{"compound": "MgCdTe2", "space_group": "P-4m2", "method": "HSE", "mass density [g/cc]": 4.718, "average nearest-neighbour interatomic distance [Å]": 2.812, "unit cell dimension a [Å]": 4.610, "length of lattice vector c [Å]": 12.98, "⟨d⟩ from the Te site to its 4 NNs [Å]": 2.819}
{"compound": "BaB2PbO6", "space_group": "R-3", "method": "B1WC", "theoretical bandgap [eV]": 3.67}
{"compound": "C16H11BrO", "space_group": "P2_1/c", "system": "P = 3 GPa", "method": "HISS", "remark": "doubtful", "CBM effective mass [mₑ]": 4.49}
{"compound": "Pt4Hf2Mg2SbAs3", "space_group": "C2", "system": "(001)-plane biaxial strain: -1.6%", "method": "r²SCAN", "unit cell dimension a [Å]": 8.551, "b-axis lattice constant [Å]": 12.19, "length of lattice vector c [Å]": 6.128, "mass density [g/cc]": 11.00, "average nearest-neighbour interatomic distance [Å]": 2.632, "min. Mg–1NN distance [Å]": 2.624}
{"compound": "AuScSr2O6", "space_group": "Fm-3m", "system": "P = 3 GPa", "method": "GGA-PBEsol", "theoretical bandgap [eV]": 1.69}
{"compound": "SrBaCs2Te2F2", "space_group": "P4mm", "method": "PET-OMAD-S (machine-learned potential)", "cell volume per atom [Å3/atom]": 31.5}
{"compound": "Ni7Rh", "space_group": "Fm-3m", "method": "r²SCAN", "ΔEf [eV per atom]": 0.01}
{"compound": "PdS6Br2", "space_group": "P-1", "method": "SOGGA11-X", "theoretical bandgap [eV]": 4.02}